DFT results

Formula & Space group & Method & Result \\
\hline
Ni15GaGe4 & P4/mmm & r2SCAN & closest Ni–Ge contact distance 2.48 Å; shortest Ni–Ni distance 2.49 Å; closest Ni–Ga contact distance 2.50 Å \\
Hf2RuPt & Cmcm & r2SCAN & closest Hf–Pt contact distance 2.74 Å; closest Hf–Ru contact distance 2.76 Å \\
Na2ZnPt2O6 & C2/m & r2SCAN & closest Pt–O contact distance 2.03 Å; closest Zn–O contact distance 2.06 Å; closest Na–O contact distance 2.39 Å \\
Cs2PaMo3O12 & R-3m & r2SCAN & closest Mo–O contact distance 1.91 Å; closest Pa–O contact distance 2.17 Å; closest Cs–O contact distance 3.32 Å \\
CaPu2F7 & R-3m & r2SCAN & closest Ca–F contact distance 2.28 Å; closest Pu–F contact distance 2.29 Å \\
Nb2WMn & Fm-3m & r2SCAN & closest Nb–Mn contact distance 2.76 Å; closest Nb–W contact distance 2.76 Å \\
PdAu6In2 & C2/m & r2SCAN & closest Pd–In contact distance 2.81 Å; closest Au–In contact distance 2.86 Å; shortest Au–Au distance 2.89 Å \\
Pd8SiTe2 & C2/m & r2SCAN & closest Pd–Si contact distance 2.48 Å; closest Pd–Te contact distance 2.64 Å \\